r2SCAN meta-GGA gives LiIn(CN2)2 (Pbcn) a formation energy per atom of -0.29 eV atom⁻¹.